DFT results

Formula, Space group, System, Theory, Result
Sr2Pd4CuSn3, P-4m2, -, r²SCAN, a-axis lattice constant 4.539 Å; c 10.77 Å
Ta3B4, Immm, "Sc_Ta center (7-fold site), substitution level 1/15", r²SCAN, a-axis lattice constant 3.129 Å; lattice parameter b 3.300 Å; c 14.03 Å; ⟨d⟩ from the doped site to its 7 NNs 2.420 Å; atomic volume change ΔΩ/Ω0 0.440 %